Computed values

Within DFT-LDA, ZnTe (at 2 GPa) is found to have an electron effective mass of 0.09 m0. Experimentally, ZnTe (cubic, F-43m) at ambient pressure has an electron mass of 0.122 m_e. Within AM05, wolframite-type ScTaO4 [P2/c] (remark: doubtful) is found to have an electron effective mass of 1.52 m0.